O loss from cyclo[C(O)CCHCHCHCH]* to the surface, giving cyclo[CCCHCHCHCH]* + O*, on Ir(100) / rev-vdW-DF2 / O-C distance in the transition state (breaking bond) 1.85 Å / magnitude of the transition state's imaginary frequency (rigid slab) 418 cm-1 / net Bader charge on the adsorbate in the transition state -0.79 e / zero-point correction to the forward barrier -0.05 eV
4H-SiC in P63mc, Cl on C's site next to Sc on Si's site, 4H polytype, charge +1, spin 1/2, on the quasi-cubic site of C and the quasi-cubic site of Si, about Cs symmetry, nucleus: C with 4 Si at 1.87 to 1.89 Å, 3.1 Å from the atom with the most spin / r2SCAN on HSE06 geometries / net spin on the atom (in its Voronoi cell) 0.028 electrons
diamond-cubic Ge in Fd-3m, In on Ge's site next to In on Ge's site, net spin 0 μB at charge 0 and 1 μB at charge -1 / r2SCAN (remark: the pair isn't bound at some charges; this method missed its lab check) / transition level above valence band (0/-1) 0.14 eV / transition level below conduction band (0/-1) 0.31 eV
β-Si3N4(10-10) with 4.5 NH2/nm² and 4.5 NH/nm², band of the symmetric C-H stretch of CH3 bonded to N (the higher in wavenumber of 2 such; 3 modes per cell) at the reacting site after the step N-H* + Hf(NMe2)4 → N-Hf(NMe2)3* + HNMe2, slab model with a cell area of 1.3 nm² / r2SCAN+rVV10 (remark: such values missed their lab check in r2SCAN+rVV10; the product may have lower forms) / harmonic wavenumber (intensity-weighted mean) 2915 cm-1 / anharmonic wavenumber (Morse estimate) 2786 cm-1 / harmonic wavenumber with D in place of H 2096 cm-1
gaseous Si(OMe)3(dmp), name: (3-dimethylaminopropyl)trimethoxysilane / binary-encounter-Bethe (BEB) theory on G0W0 levels//ωB97X-D3(BJ) (remark: not checked against measurements) / electron energy at the peak of the ionization cross section 76 eV
RuSi in Pm-3m, Cr migration by the vacancy mechanism, on Ru's site, paired with a vacancy of Ru / r2SCAN (remark: not checked against measurements; an upper bound; sensitive to the numerical settings; activation energies built on it missed their lab check) / migration barrier (in all three dimensions) 3.68 eV / top of the highest hop in which the guest moves (above the lowest guest-vacancy pair) 3.02 eV
amorphous mixed oxide of indium, gallium and zinc in the atomic proportions 1:3:2, O vacancy (charge +2) / r2SCAN (remark: not checked against measurements; a learned potential made the glass; with the core hole its sign may differ; some sites include a lasting rearrangement of the glass) / scatter (1σ) of the initial-state O 1s binding-energy shift (among 33 sites, each averaged over the O within 4 Å of the defect, relative to the same atoms without it) 0.16 eV
Au monomer at a close-packed step on W(110) / r2SCAN+rVV10 (remark: this method missed its lab check on metal adatoms; the slab's magnetism may be an artefact) / adsorption energy at the step's foot, from the free atom (negative if bound) -4.550 eV